[HSE06] α-germanium(II) telluride, Al in an interstitial position (Al_{i}) (remark: the guest may have taken a host atom's site; this charge state isn't settled): nearest-neighbour distance d_NN of Al (neighbour: Ge), charge -1 = 2.49 Å